Computed values

formula; case; theory; remark; transition level above valence band of orthorhombic HfO2 (+2/0) [eV]
single oxygen vacancy near the interface between (100)-oriented orthorhombic HfO2 and the amorphous Al2O3 beneath it; 5.9 Å into orthorhombic HfO2 from interface 1, site bonded to 3 Hf; TASK; "one site in one model; the defect moves or rebonds away from this site; the same calculation in HSE06 missed its lab check"; 4.47